formula & symmetry & case & method & calculated bandgap energy [eV] \\
\hline
Al4 Bi1 P2 Sb1 & Pmm2 & +1.2% axial strain in the [010] direction & PBE0 & 1.45 \\
Ge1 Pb2 Se3 & P-3m1 & biaxially strained by -0.5% in the (10-10) plane & PBE0 & 0.00 \\
rock salt lutetium monosulfide & Fm-3m & - & r2SCAN+D3(BJ) & 0.00 \\
Ge1 Hf1 O6 Zn2 & R3 & - & HSE06 hybrid DFT & 4.62 \\